MnCo₄Al₂In [No. 47] was studied in HSE06 (remark: doubtful), where its energy of formation equals -0.2 eV/atom.

Within MACE-MPA-0 (machine-learned potential), Au3Cu2 [R-3m] is found to have an energy of formation of 0.0 eV/atom.

Ga₅Al₃As₈ [No. 160] (ordered R3m structure with 25% unlike-atom pairs) was studied in PBEsol, where its energy of formation equals -0.4 eV/atom.

SnWSSe₃ [No. 6] was studied in LAK (remark: doubtful: it includes the strain energy of another functional's geometry), where its energy of formation equals -0.3 eV/atom.

Within r²SCAN, Cd₃ZnSTeSe₂ [No. 38] is found to have an energy of formation of -0.7 eV/atom.

β-CuCNS [R3m] was studied in RPA@r²SCAN, where its energy of formation equals 0.1 eV/atom.

Cu₃AgZn₂Si₂Se₈ [No. 5] was studied in r²SCAN, where its energy of formation equals -0.5 eV/atom.

Sc₃Ag₂Hg [No. 123] was studied in PBEsol, where its energy of formation equals -0.4 eV/atom.

Cr₃Mo₅ [No. 229] was studied in TM, where its energy of formation equals 0.1 eV/atom.

Within MS0, TaV₃Ni₄ [No. 25] is found to have an energy of formation of -0.2 eV/atom.

Within HSE06, Mg₂PAs₃ [No. 36] is found to have an energy of formation of -0.3 eV/atom.

ZrSi [No. 65] was studied in r²SCAN+rVV10 (remark: doubtful: it includes the strain energy of another functional's geometry), where its energy of formation equals -0.6 eV/atom. When ZrSi (phase not stated) is measured, the formation enthalpy is -147.8 kJ/mol.

Within r²SCAN, Sr₂MgHg₃ [No. 8] is found to have an energy of formation of -0.5 eV/atom.

BaRhO₆I [No. 149] was studied in vdW-DF, where its energy of formation equals -1.2 eV/atom.

Ag₂CdSiSe₄ [No. 121] was studied in WC, where its energy of formation equals -0.3 eV/atom.

Within r²SCAN, CaMg₂Co [No. 63] is found to have an energy of formation of 0.2 eV/atom.